With r2SCAN+rVV10, we obtain for Cs2PdH4 (P42/mnm) a vibrational Helmholtz free energy at 50 K of 110 meV atom⁻¹, a vibrational Helmholtz free energy at 100 K of 105 meV atom⁻¹, a vibrational Helmholtz free energy at 200 K of 86 meV atom⁻¹, a vibrational Helmholtz free energy at 298 K of 61 meV atom⁻¹, a vibrational Helmholtz free energy at 600 K of -44 meV atom⁻¹ and a vibrational Helmholtz free energy at 1000 K of -230 meV atom⁻¹.
With DFT-r2SCAN, we obtain for PrCrGe3 (P63/mmc) a vibrational Helmholtz free energy at 50 K of 28 meV atom⁻¹, a vibrational Helmholtz free energy at 100 K of 24 meV atom⁻¹, a vibrational Helmholtz free energy at 200 K of 3 meV atom⁻¹, a vibrational Helmholtz free energy at 298 K of -28 meV atom⁻¹, a vibrational Helmholtz free energy at 600 K of -168 meV atom⁻¹ and a vibrational Helmholtz free energy at 1000 K of -414 meV atom⁻¹.
With DFT-r2SCAN, we obtain for monoclinic Ba2BiSbO6 a vibrational Helmholtz free energy at 50 K of 47 meV atom⁻¹, a vibrational Helmholtz free energy at 100 K of 44 meV atom⁻¹, a vibrational Helmholtz free energy at 200 K of 28 meV atom⁻¹, a vibrational Helmholtz free energy at 298 K of 3 meV atom⁻¹, a vibrational Helmholtz free energy at 600 K of -113 meV atom⁻¹ and a vibrational Helmholtz free energy at 1000 K of -325 meV atom⁻¹.
Calculations on RbV5S8 (Cm) with DFT-r2SCAN yield a vibrational Helmholtz free energy at 50 K of 43 meV atom⁻¹, a vibrational Helmholtz free energy at 100 K of 40 meV atom⁻¹, a vibrational Helmholtz free energy at 200 K of 27 meV atom⁻¹, a vibrational Helmholtz free energy at 298 K of 5 meV atom⁻¹, a vibrational Helmholtz free energy at 600 K of -106 meV atom⁻¹ and a vibrational Helmholtz free energy at 1000 K of -311 meV atom⁻¹.
With r2SCAN+U, we obtain for nickel fluosilicate (R-3) a vibrational Helmholtz free energy at 50 K of 71 meV atom⁻¹, a vibrational Helmholtz free energy at 100 K of 69 meV atom⁻¹, a vibrational Helmholtz free energy at 200 K of 61 meV atom⁻¹, a vibrational Helmholtz free energy at 298 K of 46 meV atom⁻¹, a vibrational Helmholtz free energy at 600 K of -35 meV atom⁻¹ and a vibrational Helmholtz free energy at 1000 K of -197 meV atom⁻¹.
Calculations on copper(II) metavanadate (C2/c) with DFT-r2SCAN yield a vibrational Helmholtz free energy at 50 K of 73 meV atom⁻¹, a vibrational Helmholtz free energy at 100 K of 71 meV atom⁻¹, a vibrational Helmholtz free energy at 200 K of 61 meV atom⁻¹, a vibrational Helmholtz free energy at 298 K of 44 meV atom⁻¹, a vibrational Helmholtz free energy at 600 K of -44 meV atom⁻¹ and a vibrational Helmholtz free energy at 1000 K of -214 meV atom⁻¹.
With r2SCAN+rVV10, we obtain for K2Bi8Se13 (C2/m) a vibrational Helmholtz free energy at 50 K of 18 meV atom⁻¹, a vibrational Helmholtz free energy at 100 K of 10 meV atom⁻¹, a vibrational Helmholtz free energy at 200 K of -20 meV atom⁻¹, a vibrational Helmholtz free energy at 298 K of -61 meV atom⁻¹, a vibrational Helmholtz free energy at 600 K of -234 meV atom⁻¹ and a vibrational Helmholtz free energy at 1000 K of -522 meV atom⁻¹.
With DFT-r2SCAN, we obtain for Pb2(CO3)F2 (Pbcn) a vibrational Helmholtz free energy at 50 K of 67 meV atom⁻¹, a vibrational Helmholtz free energy at 100 K of 63 meV atom⁻¹, a vibrational Helmholtz free energy at 200 K of 45 meV atom⁻¹, a vibrational Helmholtz free energy at 298 K of 19 meV atom⁻¹, a vibrational Helmholtz free energy at 600 K of -98 meV atom⁻¹ and a vibrational Helmholtz free energy at 1000 K of -307 meV atom⁻¹.
Calculations on HfTa3C4 (Pm-3m) with DFT-r2SCAN yield a vibrational Helmholtz free energy at 50 K of 68 meV atom⁻¹, a vibrational Helmholtz free energy at 100 K of 66 meV atom⁻¹, a vibrational Helmholtz free energy at 200 K of 55 meV atom⁻¹, a vibrational Helmholtz free energy at 298 K of 37 meV atom⁻¹, a vibrational Helmholtz free energy at 600 K of -53 meV atom⁻¹ and a vibrational Helmholtz free energy at 1000 K of -228 meV atom⁻¹.
With DFT-r2SCAN, we obtain for φ-Mn3Al10 a vibrational Helmholtz free energy at 50 K of 46 meV atom⁻¹, a vibrational Helmholtz free energy at 100 K of 45 meV atom⁻¹, a vibrational Helmholtz free energy at 200 K of 35 meV atom⁻¹, a vibrational Helmholtz free energy at 298 K of 15 meV atom⁻¹, a vibrational Helmholtz free energy at 600 K of -86 meV atom⁻¹ and a vibrational Helmholtz free energy at 1000 K of -278 meV atom⁻¹.
Calculations on Ni(BF4)F (C2/c) with r2SCAN+U yield a vibrational Helmholtz free energy at 50 K of 76 meV atom⁻¹, a vibrational Helmholtz free energy at 100 K of 74 meV atom⁻¹, a vibrational Helmholtz free energy at 200 K of 63 meV atom⁻¹, a vibrational Helmholtz free energy at 298 K of 45 meV atom⁻¹, a vibrational Helmholtz free energy at 600 K of -46 meV atom⁻¹ and a vibrational Helmholtz free energy at 1000 K of -218 meV atom⁻¹.
With DFT-r2SCAN, we obtain for C49 zirconium disilicide a vibrational Helmholtz free energy at 50 K of 48 meV atom⁻¹, a vibrational Helmholtz free energy at 100 K of 47 meV atom⁻¹, a vibrational Helmholtz free energy at 200 K of 37 meV atom⁻¹, a vibrational Helmholtz free energy at 298 K of 17 meV atom⁻¹, a vibrational Helmholtz free energy at 600 K of -82 meV atom⁻¹ and a vibrational Helmholtz free energy at 1000 K of -271 meV atom⁻¹.
Calculations on La3AlCrS7 (P21) with DFT-r2SCAN yield a vibrational Helmholtz free energy at 50 K of 37 meV atom⁻¹, a vibrational Helmholtz free energy at 100 K of 33 meV atom⁻¹, a vibrational Helmholtz free energy at 200 K of 16 meV atom⁻¹, a vibrational Helmholtz free energy at 298 K of -11 meV atom⁻¹, a vibrational Helmholtz free energy at 600 K of -136 meV atom⁻¹ and a vibrational Helmholtz free energy at 1000 K of -360 meV atom⁻¹.
Calculations on aluminium selenide (Imm2) with r2SCAN+rVV10 yield a vibrational Helmholtz free energy at 50 K of 39 meV atom⁻¹, a vibrational Helmholtz free energy at 100 K of 35 meV atom⁻¹, a vibrational Helmholtz free energy at 200 K of 17 meV atom⁻¹, a vibrational Helmholtz free energy at 298 K of -11 meV atom⁻¹, a vibrational Helmholtz free energy at 600 K of -137 meV atom⁻¹ and a vibrational Helmholtz free energy at 1000 K of -363 meV atom⁻¹.
With DFT-r2SCAN, we obtain for Ho3TaO7 (C2221) a vibrational Helmholtz free energy at 50 K of 61 meV atom⁻¹, a vibrational Helmholtz free energy at 100 K of 59 meV atom⁻¹, a vibrational Helmholtz free energy at 200 K of 47 meV atom⁻¹, a vibrational Helmholtz free energy at 298 K of 28 meV atom⁻¹, a vibrational Helmholtz free energy at 600 K of -68 meV atom⁻¹ and a vibrational Helmholtz free energy at 1000 K of -251 meV atom⁻¹.
Calculations on CuHg2GaS4 (I-4) with DFT-r2SCAN yield a vibrational Helmholtz free energy at 50 K of 32 meV atom⁻¹, a vibrational Helmholtz free energy at 100 K of 26 meV atom⁻¹, a vibrational Helmholtz free energy at 200 K of 3 meV atom⁻¹, a vibrational Helmholtz free energy at 298 K of -30 meV atom⁻¹, a vibrational Helmholtz free energy at 600 K of -174 meV atom⁻¹ and a vibrational Helmholtz free energy at 1000 K of -424 meV atom⁻¹.